r2SCAN predicts that a Zn atom (bonded to 4 O; 3.74 Å from the defect) at an O vacancy holding two H (charge +2; as one H on metal and a hydroxyl; the missing O was bonded to 2 In, 1 Ga and 1 Zn; nearest metals Ga at 1.9 Å, Zn at 2.1 Å, In at 2.3 Å, In at 2.5 Å and Zn at 3.3 Å) in amorphous InGaZnO4 (cooled at 3 K/ps) (remark: not checked against measurements; a learned potential made the glass; without the cell's charged background, about 0.2 eV higher per unit of positive charge; with the core hole its sign may differ) has an initial-state Zn 1s binding-energy shift (relative to its element's mean in the defect-free film) of 0.10 eV and an initial-state Zn 1s binding-energy shift (relative to the same atom without the defect) of 0.00 eV.